Q: What does DFT-PBEsol give for orthorhombic Br$_{3}$KSr (Cmcm)?
A: The bulk modulus B$_{0}$ is 17 GPa.

Task: estimate the SevenNet-0+D3(BJ) (machine-learned potential) result for triclinic NbO$_{10}$V$_{3}$ (P1).
Answer: bulk modulus B$_{0}$ 94 GPa

Task: estimate the PET-OMAD-S (machine-learned potential) result for monoclinic S$_{3}$SeSiSn$_{2}$ (Cm).
Answer: bulk modulus B$_{0}$ 22 GPa

Q: What does MACE-MPA-0 (machine-learned potential) give for orthorhombic CdMgO$_{3}$Zn (Cmc2$_{1}$)?
A: The bulk modulus B$_{0}$ is 103 GPa.

Task: estimate the SevenNet-0 (machine-learned potential) result for tetragonal Ge$_{2}$MnNiY (I$\bar{4}$m2).
Answer: bulk modulus B$_{0}$ 110 GPa

Task: estimate the PET-OMat-S (machine-learned potential) result for Co2GaSn3 (Fmm2).
Answer: bulk modulus B$_{0}$ 104 GPa

Q: What does N12 give for monoclinic Al$_{3}$As$_{2}$InSb$_{2}$ (Cm)?
A: The bulk modulus B$_{0}$ is 58 GPa.

Q: What does PET-MAD-S 1.6 (machine-learned potential) give for tetragonal AuIr$_{3}$Y$_{4}$ (P4/mmm)?
A: The bulk modulus B$_{0}$ is 110 GPa.